orthorhombic BiAuNa2 in Cmcm was studied in r2SCAN+rVV10, where its crystal density equals 7.19 g/cm^3, its E_hull (compound itself excluded from the hull) equals -20 meV/atom and its atomization energy per atom equals 2.57 eV atom⁻¹. Within r2SCAN+U, Cs7V2I7Br4 in C2/m is found to have a crystal density of 3.86 g/cm^3 and an E_hull (compound itself excluded from the hull) of 52 meV/atom. Within DFT-PBEsol, Ba2PbSnO6 in Fm-3m is found to have a crystal density of 7.80 g/cm^3 and a density of states at the Fermi energy of 0.04 per eV per atom. Within DFT-r2SCAN, tetragonal Fe2CaBaO5 in P4/m is found to have a crystal density of 5.10 g/cm^3, an E_hull (compound itself excluded from the hull) of 165 meV/atom and an atomization energy per atom of 5.30 eV atom⁻¹. PbYCl5 in P21/c was studied in r2SCAN+rVV10, where its crystal density equals 4.22 g/cm^3, its E_hull (compound itself excluded from the hull) equals 11 meV/atom and its atomization energy per atom equals 4.16 eV atom⁻¹. Within DFT-r2SCAN, NaZnN in Pmn21 is found to have a crystal density of 4.03 g/cm^3, an atomization energy per atom of 2.58 eV atom⁻¹ and a density of states at the Fermi energy of 0.015 per eV per atom. Within DFT-PBE, NiAs-type ScTe in P63/mmc is found to have a crystal density of 5.57 g/cm^3, an E_hull (compound itself excluded from the hull) of -96 meV/atom, an atomization energy per atom of 4.44 eV atom⁻¹ and a density of states at the Fermi energy of 0.80 per eV per atom. When it is measured, the density is 5.65 g/cm³ (hexagonal, 298 K). elpasolite N2H8NaCrF6 was studied in DFT-r2SCAN, where its crystal density equals 2.46 g/cm^3, its E_hull (compound itself excluded from the hull) equals -1 meV/atom and its atomization energy per atom equals 3.79 eV atom⁻¹.